| crystal | functional | TS Rh···C distance (bond cleavage) [Å] | imaginary frequency of the transition state (magnitude, rigid slab) [1/cm] | Q<sub>ads</sub>^TS (Bader, net) [e] | zero-point energy contribution to the forward activation barrier [eV] |
|---|---|---|---|---|---|
| scission of surface-bound Rh(CH<sub>2</sub>CHCH<sub>2</sub>)<sub>2</sub> into surface-bound Rh(CH<sub>2</sub>CHCH<sub>2</sub>) and CH<sub>2</sub>CHCH<sub>2</sub> on Rh(111) | rev-vdW-DF2 | 2.79 | 67 | -0.02 | 0.00 |